DFT results

Within optB88-vdW, ordered WTiTe2.5Se1.5 [Pm] is found to have a formation energy per atom of -0.52 eV per atom.

Within DFT-HSE06, InHgF3 [Pm-3m] is found to have a formation energy per atom of -1.50 eV per atom.

MgCu2SnTe3Se [Cm] was studied in DFT-HSE06, where its formation energy per atom equals -0.49 eV per atom.

Within RPA@r²SCAN, LiBSnO4 [I-4] is found to have a formation energy per atom of -2.18 eV per atom.

Within DFT (LDA), Cs2PbBrI3 [Immm] (remark: doubtful: it includes the strain energy of another functional's geometry) is found to have a formation energy per atom of -1.48 eV per atom.

Within vdW-DF, CdTlAs3O6 [R3] is found to have a formation energy per atom of -1.10 eV per atom.

Within DFT (LDA), Cs2BiOF5 [I4mm] (remark: doubtful: it includes the strain energy of another functional's geometry) is found to have a formation energy per atom of -2.36 eV per atom.

ordered NaMgSb0.5As0.5 [P4mm] (1 + 1 superlattice) was studied in BEEF-vdW, where its formation energy per atom equals -0.55 eV per atom.

Within rVV10, TaPt2SSe5 [P3m1] is found to have a formation energy per atom of -0.47 eV per atom.

Within DFT-HSE06, VTa4NbC6 [P3m1] (remark: doubtful: it includes the strain energy of another functional's geometry) is found to have a formation energy per atom of -0.68 eV per atom.

Within PET-MAD-S 1.6 (machine-learned potential), Ga3PAsSb [P3m1] is found to have a formation energy per atom of -0.35 eV per atom.

TaWN [P4/nmm] was studied in DFT-r2SCAN, where its formation energy per atom equals -0.83 eV per atom.